Calculations on solid Mo(C16H20)(Me)2 (C16H20 has SMILES CC(C)(c1ccc[cH-]1)C(C)(C)c1ccc[cH-]1) (molecular solid, space group: P21/c, formula units per primitive cell: 4, packing: hypothetical, from the W analog) with PBE0-D4//rev-vdW-DF2 (remark: the same calculation in rev-vdW-DF2 missed its lab check on differences between like compounds) yield an electronic sublimation energy (no vibrational corrections) of 100.2 kJ/mol, a latent heat of sublimation at 298 K, estimated by subtracting 2RT from the static energy of 95.2 kJ/mol and a DFT-D4 dispersion term in the electronic sublimation energy of 112.4 kJ/mol.
Calculations on solid C5H10Si (SMILES C#C[Si](C)(C)C) (molecular crystal, space group P21, 6 formula units per primitive cell) with r2SCAN+rVV10//rev-vdW-DF2 (remark: the same calculation in rev-vdW-DF2 missed its lab check on differences between like compounds) yield an electronic sublimation energy (no vibrational corrections) of 51.1 kJ/mol and a sublimation enthalpy ΔH_sub at 298 K of 47.0 kJ/mol.
Calculations on solid Ru(C14H24OSi2)(CO)3 (C14H24OSi2 has SMILES C[Si](C)(C)C1=C2CCCC2=C([Si](C)(C)C)C1=O) (crystal type: molecular, space group: P212121, formula units per primitive cell: 4) with PBE0-D4//rev-vdW-DF2 (remark: the same calculation in rev-vdW-DF2 missed its lab check on differences between like compounds) yield an electronic sublimation energy (no vibrational corrections) of 109.4 kJ/mol, a latent heat of sublimation at 298 K, estimated by subtracting 2RT from the static energy of 104.5 kJ/mol and a DFT-D4 dispersion term in the electronic sublimation energy of 116.7 kJ/mol.
Calculations on the phase change Nb2Cl10 (solid) → Nb2Cl10 (gas) (molecular crystal, space group C2/m, Z = 3 in the primitive cell) with rev-vdW-DF2 (remark: this method missed its lab check on differences between like compounds; this functional's sublimation energies depend on the pseudopotentials) yield an electronic sublimation energy (no vibrational corrections) of 123.3 kJ/mol, a sublimation enthalpy ΔH_sub at 298 K of 118.2 kJ/mol, a cohesive energy of the crystal relative to unrelaxed molecules of 123.8 kJ/mol and an energy change on relaxing an isolated molecule from its crystal geometry of -0.5 kJ/mol.
Calculations on solid Sr(C5Me5)2(thf)2 (molecular crystal, space group C2/c, 4 formula units per primitive cell) with PBE0-D4//rev-vdW-DF2 (remark: the same calculation in rev-vdW-DF2 missed its lab check on differences between like compounds) yield an electronic sublimation energy (no vibrational corrections) of 149.8 kJ/mol, a latent heat of sublimation at 298 K, estimated by subtracting 2RT from the static energy of 144.9 kJ/mol and a DFT-D4 dispersion term in the electronic sublimation energy of 153.1 kJ/mol.
Calculations on the sublimation Zn2(C6H10NS2)4(s) → Zn2(C6H10NS2)4(g) (C6H10NS2 has SMILES S=C([S-])N1CCCCC1) (molecular crystal, space group P-1, Z = 1 in the primitive cell) with r2SCAN+rVV10//rev-vdW-DF2 (remark: the same calculation in rev-vdW-DF2 missed its lab check on differences between like compounds) yield an electronic sublimation energy (no vibrational corrections) of 278.3 kJ/mol and a latent heat of sublimation at 298 K, estimated by subtracting 2RT from the static energy of 273.4 kJ/mol.
With rev-vdW-DF2, we obtain for solid Nb(acac)(OMe)4 (molecular crystal, space group Pbca, 8 formula units per primitive cell, hypothetical packing copied from the Ta analogue) (remark: this method missed its lab check on differences between like compounds; this functional's sublimation energies depend on the pseudopotentials) an electronic sublimation energy (no vibrational corrections) of 124.7 kJ/mol, a latent heat of sublimation at 298 K, estimated by subtracting 2RT from the static energy of 119.7 kJ/mol, a cohesive energy of the crystal relative to unrelaxed molecules of 130.9 kJ/mol and an energy change on relaxing an isolated molecule from its crystal geometry of -6.2 kJ/mol.
With rev-vdW-DF2, we obtain for solid Co(C9H15O2)3 (C9H15O2 has SMILES CCCCC(C(C)=O)=C(C)[O-]) (molecular crystal, space group P-1, Z = 2 in the primitive cell) (remark: this method missed its lab check on differences between like compounds; this functional's sublimation energies depend on the pseudopotentials) an electronic sublimation energy (no vibrational corrections) of 204.9 kJ/mol, a sublimation enthalpy ΔH_sub at 298 K of 200.4 kJ/mol, a cohesive energy of the crystal relative to unrelaxed molecules of 221.3 kJ/mol and an energy change on relaxing an isolated molecule from its crystal geometry of -16.4 kJ/mol.
Calculations on solid Ga(C9H19N2)2Cl (C9H19N2 has SMILES CCC(=NC(C)C)[N-]C(C)C) (molecular solid, space group: C2/c, formula units per primitive cell: 2, packing: hypothetical, from the Al analog) with rev-vdW-DF2 (remark: this method missed its lab check on differences between like compounds; this functional's sublimation energies depend on the pseudopotentials) yield an electronic sublimation energy (no vibrational corrections) of 134.0 kJ/mol, a latent heat of sublimation at 298 K, estimated by subtracting 2RT from the static energy of 129.0 kJ/mol, a cohesive energy of the crystal relative to unrelaxed molecules of 138.9 kJ/mol and an energy change on relaxing an isolated molecule from its crystal geometry of -4.9 kJ/mol.
With rev-vdW-DF2, we obtain for solid Mo(C9H14Si)2 (C9H14Si has SMILES C[Si](C)(C)c1ccccc1) (molecular crystal, space group P212121, 4 formula units per primitive cell, hypothetical packing copied from the Cr analogue) (remark: this method missed its lab check on differences between like compounds; this functional's sublimation energies depend on the pseudopotentials) an electronic sublimation energy (no vibrational corrections) of 127.5 kJ/mol, a latent heat of sublimation at 298 K, estimated by subtracting 2RT from the static energy of 122.5 kJ/mol, a cohesive energy of the crystal relative to unrelaxed molecules of 132.5 kJ/mol and an energy change on relaxing an isolated molecule from its crystal geometry of -5.0 kJ/mol.
Calculations on solid Ga(C8H20N3)Cl2 (C8H20N3 has SMILES CN(C)CC[N-]CCN(C)C) (molecular crystal, P21/c, Z = 4 (primitive cell), ordered model of the disordered structure) with PBE0-D4//rev-vdW-DF2 (remark: the same calculation in rev-vdW-DF2 missed its lab check on differences between like compounds) yield an electronic sublimation energy (no vibrational corrections) of 93.5 kJ/mol, a latent heat of sublimation at 298 K, estimated by subtracting 2RT from the static energy of 88.6 kJ/mol and a DFT-D4 dispersion term in the electronic sublimation energy of 93.1 kJ/mol.
Calculations on solid Zn(tmeda)(C8H4F3O2S)2 (C8H4F3O2S has SMILES O=C(C=C([O-])C(F)(F)F)c1cccs1) (molecular crystal, space group P21/c, Z = 4 in the primitive cell) with r2SCAN-D4//rev-vdW-DF2 (remark: the same calculation in rev-vdW-DF2 missed its lab check on differences between like compounds) yield an electronic sublimation energy (no vibrational corrections) of 147.9 kJ/mol, a sublimation enthalpy ΔH_sub at 298 K of 142.5 kJ/mol and a DFT-D4 dispersion term in the electronic sublimation energy of 89.1 kJ/mol.